Simulation summary

With r2SCAN, we obtain for Na1 P1 Zn1 in P4/nmm, #129 a cv at 298 K of 0.586 J/(g K). With r2SCAN+U, we obtain for Mn1 O4 Rh2 in Fd-3m, #227 (at T = 300 K) a frequency at 50% cumulative lattice thermal conductivity of 81 cm-1 and a frequency at 90% cumulative lattice thermal conductivity of 205 cm-1. In the lab, CaB3O3(OH)5·H2O (P-1) shows a refractive index of 1.535 (meyerhofferite, at 589 nm, triclinic crystal). With r2SCAN and r2SCAN+rVV10, we obtain for meyerhofferite (CaB₃O₃(OH)₅·H₂O) a high-frequency dielectric constant of 2.44, an ε0 − ε∞ of 2.49, a RI of 1.56, a birefringence of 0.056, a reflectance R (hν < Eg) of 0.048 and an electronic polarisability of 13.0 Å³ per formula unit. With r2SCAN, we obtain for CdZnS2 in I-42d a maximum polar-mode LO frequency ωLO of 331 cm-1. With r2SCAN, we obtain for MgAs2 in I4122 (remark: without LO-TO splitting) a highest optical phonon frequency at Γ of 287 cm-1. With r2SCAN, we obtain for ordered Sn₀.₂₅Ge₀.₂₅Si₀.₅ in I-42d, #122 a maximum polar-mode LO frequency ωLO of 394 cm-1. Calculations on Co23 Zr6 in Fm-3m, #225 with r2SCAN yield a root-mean-square displacement of Zr along one axis at 298 K of 0.071 Å and a root-mean-square displacement of Co along one axis at 298 K of 0.067 Å. With r2SCAN, we obtain for AlRuO4 in P21/c (at 300 K) a phonon thermal conductivity of 26 W/m-K, a κL (isotopically pure) of 27 W/m-K, a lattice thermal conductivity of a polycrystal with 100 nm grains of 15 W/m-K, a lattice thermal diffusivity (D_lat) of 9.0 mm²/s, a CV/V of 2.93 MJ/(m³ K) and an anharmonic linewidth/frequency (heat-capacity-weighted, %) of 0.92.